{"compound": "BH2OC(CF3)(CHC(CF3)(O))_ad → hfac_ad + BH2_ad at the rhodium (100) surface", "system": "hfac: hexafluoroacetylacetonate", "method": "rev-vdW-DF2", "remark": "not checked against measurements; a lower, chelated state may have been missed", "ΔE of reaction with adsorbates at infinite separation [eV]": -0.56}
{"compound": "cleavage of AlCl3F* into AlCl3* + F* on a D0₂₃ ZrAl3(110) slab terminated by Al", "method": "optB88-vdW//rev-vdW-DF2", "remark": "this method puts whole depositions too far uphill", "ΔE of reaction with adsorbates at infinite separation [eV]": -0.17}
{"compound": "AlH2(CH3)* dissociation into AlH2* and CH3* on the Al/Ru-terminated RuAl(110) surface", "method": "r2SCAN+rVV10//rev-vdW-DF2", "remark": "this method puts whole depositions too far uphill; a bond is so stretched that an adsorbate may be little more than its pieces; the slab's lower magnetic state isn't used", "ΔE of reaction with adsorbates at infinite separation [eV]": 0.84}
{"compound": "decomposition HCOOH* → HCO* + OH* at 1.2 PhEt nm⁻² precoverage on Mo(321)", "system": "1.67 nm² cell, PhEt: ethylbenzene", "method": "rev-vdW-DF2", "remark": "not checked against measurements", "ΔE of reaction with adsorbates at infinite separation [eV]": -1.72}
{"compound": "SiH2Cl2* dissociation into SiHCl2* and H* on Si-terminated NbSi2(10-12) with 5.2 preadsorbed I atoms per nm²", "system": "in-plane cell area 1.53 nm²", "method": "RPBE//rev-vdW-DF2", "remark": "not checked against measurements; the surface itself rearranges", "ΔE of reaction with adsorbates at infinite separation [eV]": -0.08}
{"compound": "CH3OH* dissociation into CH3* and OH* on O-precovered Ru(10-15) (8.9 O/nm²)", "system": "in-plane cell area 1.35 nm²", "method": "optB88-vdW//rev-vdW-DF2", "remark": "not checked against measurements; the layer rearranges into a higher form than its reference, and a lower one may exist; the search may have missed a lower arrangement of the layer", "ΔE of reaction with adsorbates at infinite separation [eV]": 0.12}
{"compound": "reaction TaCp(NH)* → Ta(Cp)* + NH* on N-terminated ε-TaN(10-11)", "method": "r2SCAN+rVV10//rev-vdW-DF2", "remark": "this method puts whole depositions too far uphill", "ΔE of reaction with adsorbates at infinite separation [eV]": 0.02}
{"compound": "amorphous As2Se3", "system": "reaction Se-Se + HF → Se-F + H-Se of one molecule with one Se-Se bond, at one 2.33 Å bond picked as typical, with the attacked Se bonded to 1 Se and 1 As, and the leaving Se to 1 Se and 1 As at an angle of 103° to the bond", "method": "PBE0-D3(BJ) on r2SCAN+rVV10 geometries", "remark": "the same calculation in r2SCAN+rVV10 missed its lab check on reaction energies; a learned potential made the glass", "reaction energy relative to the gas-phase molecule and the pristine glass (negative = exothermic) [eV]": 1.60}
{"compound": "PSG with a 1:8 P:Si atomic ratio (modeled as Si32P4O74)", "system": "reaction P=O + HCl → P(Cl)-OH of one molecule with one P=O bond, one typical site, bond length 1.45 Å, first shell of attacked P: O at 1.45, 1.57, 1.57, 1.58 Å, first shell of double-bonded O: 1 P", "method": "r2SCAN+rVV10", "remark": "this method missed its lab check on reaction energies; the glass is a bond-switching model", "reaction energy relative to the gas-phase molecule and the pristine glass (negative = exothermic) [eV]": 0.72}
{"compound": "the reaction AlH2(CH2CHCH2)* → AlH2* + CH2CHCH2* on Al-terminated Ni2Al3(10-11)", "method": "rev-vdW-DF2", "remark": "this method puts whole depositions too far uphill", "ΔE of reaction with adsorbates at infinite separation [eV]": -0.39}
{"compound": "elementary step SiIN(C(CH3)(NCH3))(CH3)* → SiI* + Me-amd* on CoSi2(110) with mixed Co/Si termination", "system": "Me-amd: N,N'-dimethylacetamidinate", "method": "optB88-vdW//rev-vdW-DF2", "remark": "not checked against measurements", "ΔE of reaction with adsorbates at infinite separation [eV]": -0.41}
{"compound": "ScF3(100) (5-fold-coordinated site)", "system": "ligand transfer F* + Zn(CH3)2 → CH3* + ZnF(CH3), which hands CH3 to a top Sc atom (originally bonded to 5 F), surface area of 1.62 nm² per cell", "method": "HSE06-D3(BJ)//r2SCAN+rVV10", "remark": "not checked against measurements; the product has a lower form", "reaction energy at infinite separation of both reactants and products [eV]": 2.09}